Calculated properties

We ran DFT-PBEsol on ordered SrPd₂As₁.₅Sb₀.₅ (P4̄m2) and found that its lowest zone-center optical phonon frequency (negative if imaginary) is 29.13 cm^-1.
We ran DFT-PBEsol on As1 B2 P1 (R3m) (+2.4% biaxial strain in the (10-10) plane, other dimensions held) and found that its lowest zone-center optical phonon frequency (negative if imaginary) is 178.7 cm^-1, its orientationally averaged electronic relative permittivity ε_r,∞ is 9.755 and its directionally averaged long-wavelength refractive index is 3.123.